DFT results

LaCoC (P42/mmc), neutral C interstitial, 24-atom cell, from the pure elements / r2SCAN / formation energy: 0.26 eV
TlNO2(10-10) surface (P3_121), thickness t = 6.4 Å / HSE06 / calculated smallest direct gap: 3.280 eV
GeBiSbTe4 (P2), neutral interstitial antimony, 28-atom supercell / PBEsol / density of states within about 0.4 eV of the Fermi level: 0.351 states/eV per atom
Hf3Se4Te2 (C2/m), two-dimensional crystal, thickness 1 layer / rVV10 / electron affinity: 4.94 eV
Nb3TiC2Ge2 (P3m1), neutral Ti interstitial, 32-atom cell, from the pure elements / LDA (remark: doubtful: it includes the strain energy of another functional's geometry) / formation energy: 1.23 eV
Sc2S2Se (Immm) / MACE-MPA-0 (machine-learned potential) (remark: without LO-TO splitting) / highest zone-center phonon: 274 cm-1
CdGe2O5(100) surface (P-1), thickness t = 9.7 Å / LDA / electron affinity: 5.48 eV
Ag3MgCa4Sr4 (P1) / PBEsol / density of states within about 0.4 eV of the Fermi level: 0.890 states/eV per atom
InAg2(010) surface (Pnma), thickness t = 8.4 Å / r2SCAN+SOC / work function: 4.20 eV
Au3Sn2Sb, (110) film, about 13 Å thick (on the ordered crystal's own axes), with Ge for the outermost Sn / PBEsol / mean distance to the nearest neighbour: 2.626 Å / height between the outermost atoms: 10.70 Å / distance from a replaced site to the nearest atom of the rest of the film: 2.457 Å
HfTeSe4, selenium-site sulfur (next to 2 Hf and 1 Te) in a sheet, 1 of 24 replaced / PET-OMAD-S (machine-learned potential) / substitution energy: -0.29 eV
ZnCd2SSe2 (Cmc2_1) / r2SCAN / volume: 25.4 Å³/atom